{"formula": "Pt₂Co₃Cu₃", "sg": "R3̄m", "case": "(1+1) SL", "xc": "vdW-DF-cx", "D(E) averaged from about 0.4 eV below to about 0.4 eV above E_F [states/eV per atom]": 1.152, "spin polarization near E_F [%]": -61.56, "max. atomic spin moment m_s [μB]": 1.676}
{"formula": "Po₃Bi₂", "case": "two-dimensional structure", "xc": "HSEsol", "electron affinity χ [eV]": 4.46}
{"formula": "NbSe₂H", "sg": "R3m", "xc": "DFT (LDA)", "conduction-band effective mass [m₀]": 0.52}
{"formula": "Cs₃RbK₂Bi₂", "sg": "P3m1", "xc": "DFT (PBEsol)", "mean atomic volume [A^3/atom]": 50.4}
{"formula": "NbIrSi", "sg": "F4̄3m", "xc": "MS-B86bl", "E_f [eV atom⁻¹]": -0.73}
{"formula": "Mn₃Co", "sg": "P6̄m2", "xc": "MEAM (force field)", "polycrystalline shear modulus in the Voigt-Reuss-Hill approximation [GPa]": 44.63, "VRH Young's modulus [GPa]": 122.0, "elastic stiffness c11 [GPa]": 225.7, "elastic stiffness c12 [GPa]": 126.3, "elastic stiffness c13 [GPa]": 109.7, "elastic stiffness c33 [GPa]": 233.9}
{"formula": "Fe2PtPdSiGe", "sg": "P4mm", "case": "2 + 2 superlattice", "xc": "PET-OMat-S (machine-learned potential)", "mean atomic volume [A^3/atom]": 13.7}
{"formula": "Ti₃Mn₃O", "sg": "P31m", "case": "(1+1) SL", "xc": "DFT (r2SCAN)", "magnetic moment per atom [μB per atom]": 1.19}
{"formula": "Cs₃RbSn₄Bi₂Sb₂", "sg": "Cm", "case": "(1+1) SL", "xc": "DFT (r2SCAN)", "ρ [g cm⁻³]": 5.299, "average distance from each atom to its closest neighbor [Å]": 3.253, "a [Å]": 29.39, "b-axis lattice constant [Å]": 4.558, "lattice parameter c [Å]": 7.869, "∠(a, c) of the conventional cell [deg]": 105.5}
{"formula": "monoclinic Cu₂SiS₃", "xc": "DFT (PBEsol)", "E_f [eV atom⁻¹]": -0.50}
{"formula": "MoTe₂F", "sg": "R3̄m", "xc": "RPA@r²SCAN", "remark": "doubtful: the cell's symmetry or starting geometry may have kept it from a lower structure", "E_f [eV atom⁻¹]": -0.33}
{"formula": "VSe₂H", "case": "two-dimensional structure", "xc": "DFT (r2SCAN)", "theoretical direct gap E_g,dir [eV]": 1.979}